Computed values

fully H-covered Si(111) (one terminal H per top Si), surface Si atom (bonded to 2 Si, and to O and Cl of the adsorbate; 0.6 Å above the adsorbate-free surface's top heavy atom) beside reacted SOCl2 (split into ClOS (on Si) and Cl (on Si)), θ = 0.87 nm⁻² by r²SCAN+rVV10 (remark: other products may be lower) => bond length Si-Si 2.37 Å, bond length Si-O (to the adsorbate) 1.69 Å, bond length Si-Cl (to the adsorbate) 2.10 Å
TiSi₂(001) (Strukturbericht C54, clean surface), surface Si atom (bonded to Si and Ti, and to N and Co of the adsorbate; 0.3 Å above the adsorbate-free surface's top heavy atom) beside reacted Co(CO)3(NO) (split into C3CoO3 (on Si and Ti), N (on Si and Ti) and O (on Si and Ti)), θ = 0.64 nm⁻² by r²SCAN+rVV10 (remark: the thin slab distorts; the surface is metastable, as it has a lower form; other products may be lower) => bond length Si-Si 2.52 Å, bond length Si-Ti 2.58 Å, bond length Si-N (to the adsorbate) 1.76 Å, bond length Si-Co (to the adsorbate) 2.30 Å